Ti2NbSi (I-4, #82) was studied in r2SCAN meta-GGA, where its ΔHf equals -0.54 eV per atom.